First-principles data

When an O atom (bonded to 2 Ga and 1 Zn; 2.99 Å from the defect) at an O vacancy (charge 0; the missing O was bonded to 2 In and 2 Zn; nearest metals In at 1.7 Å, Zn at 1.9 Å, In at 2.1 Å, Zn at 2.1 Å and Ga at 3.4 Å) in amorphous InGaZnO4 of low density (5.24 g/cm³) is calculated with r2SCAN (remark: such values missed their lab check; a learned potential made the glass), the ¹⁷O quadrupolar coupling constant C_Q is 3.96 MHz and the electric field gradient asymmetry parameter is 0.73.